Computed values

| Formula | Space group | Case | Functional | Remark | Work function [eV] |
|---|---|---|---|---|---|
| SrCuIn3 | I4mm | (100) surface, 6.7 Å film | optPBE-vdW | - | 3.85 |
| monoclinic TaMo2S6 | Cm, #8 | nanosheet, 1L | vdW-DF3-opt2 | - | 6.04 |
| rhombohedral Ru5Rh | R32, #155 | (10-10) face, film 5.4 angstroms in thickness | HISS | - | 4.54 |
| TiSnSb | Fddd | (100) surface, 8.2 Å film | r2SCAN+D3(BJ)-ATM | - | 4.25 |
| orthorhombic LaCoAl | Pbcm, #57 | (100) face, film 5.6 angstroms in thickness | vdW-DF3-opt1 | - | 2.39 |
| NiO2 | - | Cl substituting for O in a sheet, 1 in 24 | r2SCAN+rVV10 | doubtful | 7.06 |
| monoclinic Mn4GaAl5 | C2/m, #12 | (100) face, film 17.7 angstroms in thickness | PBEsol | - | 4.56 |
| tetragonal SrCa2Ga2 | I4/mmm, #139 | (100) face, film 9.7 angstroms in thickness | HSE06 | - | 2.60 |
| orthorhombic NbRu4CuAl4 | Amm2, #38 | (010) face, film 8.4 angstroms in thickness | r2SCAN+SOC | - | 4.79 |
| tetragonal Hf2ZrC3 | I4/mmm, #139 | (110) face, film 9.3 angstroms in thickness | optB88-vdW | - | 4.33 |
| tetragonal Ca2PtAu | P4/mmm, #123 | (110) face, film 12.4 angstroms in thickness | optB88-vdW | - | 3.25 |
| Nb3Rh7 | C2/m | (100) surface, 13.7 Å film | PBEsol | - | 4.10 |